Calculated properties

| Crystal | Space group | System | Functional | Remark | Axial ⁹¹Zr hyperfine coupling b (A∥ = a + 2b) [MHz] |
|---|---|---|---|---|---|
| ordered Hf0.5Zr0.5O2 | #7 | vacancy–F complex (V(O)–F(O)), polar orthorhombic phase, Hf and Zr in alternate (001) planes, charge 0, spin 1/2, on the O site with 2 Hf and 1 Zr at a mean 2.11 Å and the O site with 2 Hf and 2 Zr at a mean 2.19 Å, about C1 symmetry, nucleus: Zr with 7 O at 2.03 to 2.30 Å, 3.56 Å from the atom with the most spin | PBEsol on HSE06 geometries | hardly checked against measurements for such a metal; the orbital term is left out, and may be large; the isotropic part lacks core polarization | -0.56 |
| monoclinic zirconium dioxide | - | Cl atom occupying an O lattice site (Cl(O)), charge +2, spin 1/2, on the O site with 3 Zr at a mean 2.09 Å, about C1 symmetry, nucleus: Zr with 7 O at 2.06 to 2.30 Å and 1 Cl at 2.95 Å, 2.19 Å from the atom with the most spin | DD-PBE0 on HSE06 geometries | this charge is never the stable one; the isotropic part lacks core polarization | 0.33 |
| zircon (ZrSiO4) | - | Zr vacancy (V(Zr)), charge -3, spin 1/2, about Cs symmetry, nucleus: Zr with 8 O at 2.13 to 2.28 Å, 4.59 Å from the atom with the most spin | PBEsol on HSE06 geometries | this charge is never the stable one; the state is in doubt; the isotropic part lacks core polarization | -0.05 |